crystal	space group	system	theory	remark	result
bare α-Al2O3(0001)	-	C atom (in C4H12NSi; bonded to 3 H and Si; one of 2 alike) of reacted SiMe2(NMe2)2 (split into C4H12NSi (on Al and O) and C2H6N (on Al)), coverage 0.73 per nm²	r2SCAN ΔSCF on r2SCAN+rVV10 geometries	not checked against measurements; other products may be lower	core-level C 1s binding-energy shift (relative to C bonded to 3 H and Si in gaseous SiMe2(NMe2)2) -0.54 eV; initial-state part of the C 1s shift (relative to C bonded to 3 H and Si in gaseous SiMe2(NMe2)2) 0.33 eV; final-state (screening) part of the C 1s shift (relative to C bonded to 3 H and Si in gaseous SiMe2(NMe2)2) -0.87 eV
bare monoclinic-phase HfO2 (-111) substrate	-	C atom (in C2H5S; bonded to 3 H and C) of reacted EtSH (split into C2H5S (on Hf) and H (on O)), adsorption density 0.76 nm⁻²	PBEsol ΔSCF on r2SCAN+rVV10 geometries	not checked against measurements; other products may be lower	core-level C 1s binding-energy shift (relative to C bonded to 3 H and C in gaseous EtSH) -1.06 eV
dehydrated a-SiO2 surface carrying free OH groups (1.4 per nm²) alongside strained, exposed Si atoms	-	C atom (bonded to 3 H and Si; C-Si 1.85 Å) of intact adsorbed SiMe3(NHSiMe3), adsorption density 0.69 nm⁻²	HSE06 ΔSCF on r2SCAN+rVV10 geometries	not checked against measurements; one small patch, and a learned potential made the glass; the surface is metastable, as it has a lower form	core-level C 1s binding-energy shift (relative to C bonded to 3 H and Si in gaseous SiMe3(NHSiMe3)) 0.24 eV
clean Mo(110)	-	C atom (in C8H10O2Ru; bonded to 3 C and Ru; one of 2 alike) of the adsorbed product of the step Ru(dmbd)(CO)3 → Ru(dmbd)(CO)2* + CO* (dmbd = 2,3-dimethylbutadiene), adsorption density 0.89 nm⁻²	RPBE ΔSCF on r2SCAN+rVV10 geometries	not checked against measurements; the product may have lower forms; a charge-transfer final state, so the main line may lie higher	core-level C 1s binding-energy shift (relative to C bonded to 3 C and Ru in gaseous Ru(dmbd)(CO)3, after adding the adsorbate-free surface's work function) -1.79 eV
bare Ru(0001)	-	C atom (in C9H9O3Ru; bonded to 3 C and Ru) of the adsorbed product of the step Ru(dmbd)(CO)3 → C9H9O3Ru* + H* (Ru(dmbd)(CO)3 dissociates at a C-H bond of one of the diene's methyls; dmbd = 2,3-dimethylbutadiene), coverage 0.99 per nm²	PBEsol ΔSCF on r2SCAN+rVV10 geometries	not checked against measurements; the product may have lower forms	core-level C 1s binding-energy shift (relative to C bonded to 3 C and Ru in gaseous Ru(dmbd)(CO)3, after adding the adsorbate-free surface's work function) -0.53 eV
non-crystalline InGaZnO4 carrying 6.9 OH per nm² of surface	-	C atom (in C5HF6O2; bonded to O and 2 C; one of 2 alike) of reacted hexafluoroacetylacetone (enol) (split into C5HF6O2 (on Ga) and H (on O)), adsorption density 0.86 nm⁻²	HSE06 ΔSCF on r2SCAN+rVV10 geometries	not checked against measurements; one small patch, and a learned potential made the glass; the surface is metastable, as it has a lower form; other products may be lower; less sure, as electrons probably drifted into a level that the hole pulls down	core-level C 1s binding-energy shift (relative to C bonded to O and 2 C in gaseous Hhfac, 1.23, 1.43 and 1.54 Å from its heavy neighbours) -1.88 eV
Si(100)-(2×1), with one H on each dimer atom	-	C atom (in C4F5; bonded to 2 F and C; 3.4 Å above the adsorbate-free surface's top heavy atom) of reacted hexafluorobutadiene (split into C4F5 (on Si) and F (on Si)), coverage 0.85 per nm²	HSE06 ΔSCF on r2SCAN+rVV10 geometries	not checked against measurements; other products may be lower; less sure, as electrons probably drifted into a level that the hole pulls down	core-level C 1s binding-energy shift (relative to C bonded to 2 F and C in gaseous C4F6) -2.37 eV
4H-SiC	P63mc	P on Si's site next to interstitial F, 4H polytype, charge 0, on the Si site with 4 C at 1.88 to 1.89 Å, atom: C with 1 P at 1.85 Å, 3 Si at 1.87 to 1.98 Å and 1 F at 2.24 Å, 1.8 Å from the defect	r2SCAN ΔSCF	such values missed their lab check	core-level C 1s binding-energy shift (relative to the same site in the perfect crystal) 0.54 eV; core-level C 1s binding-energy shift (relative to the mean over C's sites in the perfect crystal) 0.51 eV; initial-state part of the C 1s shift (relative to the same site in the perfect crystal) 0.65 eV; final-state (screening) part of the C 1s shift (relative to the same site in the perfect crystal) -0.11 eV
clean Ir(111)	-	C atom (in CH3; bonded to 3 H, and to 2 Ir of the surface; one of 2 alike) of reacted SiMe3(NHSiMe3) (split into C4H13NSi2 (on Ir) and 2 × CH3 (on Ir)), adsorption density 0.98 nm⁻²	r2SCAN ΔSCF on r2SCAN+rVV10 geometries	not checked against measurements; other products may be lower	core-level C 1s binding-energy shift (relative to C bonded to 3 H and Si in gaseous SiMe3(NHSiMe3), after adding the adsorbate-free surface's work function) 0.51 eV; initial-state part of the C 1s shift (relative to C bonded to 3 H and Si in gaseous SiMe3(NHSiMe3), after adding the adsorbate-free surface's work function) 3.83 eV; final-state (screening) part of the C 1s shift (relative to C bonded to 3 H and Si in gaseous SiMe3(NHSiMe3), after adding the adsorbate-free surface's work function) -3.32 eV
bare monoclinic-phase ZrO2 (-111) substrate	-	C atom (bonded to O and 2 C, and to O of the surface) of intact adsorbed hexafluoroacetylacetone (enol), adsorption density 0.75 nm⁻²	HSE06 ΔSCF on r2SCAN+rVV10 geometries	not checked against measurements; at best metastable, as a reacted form is lower	core-level C 1s binding-energy shift (relative to C bonded to O and 2 C in gaseous Hhfac, 1.31, 1.36 and 1.52 Å from its heavy neighbours) -0.52 eV
clean Co(0001)	-	C atom (in C2H5; bonded to 2 H and C, and to 3 Co of the surface) of reacted GaEt3 (split into C4H10Ga (on Co) and C2H5 (on Co)), adsorption density 1.19 nm⁻²	r2SCAN ΔSCF on r2SCAN+rVV10 geometries	not checked against measurements; other products may be lower	core-level C 1s binding-energy shift (relative to C bonded to 2 H, C and Ga in gaseous GaEt3, after adding the adsorbate-free surface's work function) -0.57 eV; initial-state part of the C 1s shift (relative to C bonded to 2 H, C and Ga in gaseous GaEt3, after adding the adsorbate-free surface's work function) 2.39 eV; final-state (screening) part of the C 1s shift (relative to C bonded to 2 H, C and Ga in gaseous GaEt3, after adding the adsorbate-free surface's work function) -2.96 eV
bare NiSi(010), in the setting Pnma, whose b is the shortest axis	-	C atom (bonded to H, C and S, and to Ni of the surface) of intact adsorbed thiophene, coverage 0.89 per nm²	PBEsol ΔSCF on r2SCAN+rVV10 geometries	not checked against measurements; the thin slab distorts; the surface is metastable, as it has a lower form	core-level C 1s binding-energy shift (relative to C bonded to H, C and S in gaseous thiophene, after adding the adsorbate-free surface's work function) -1.09 eV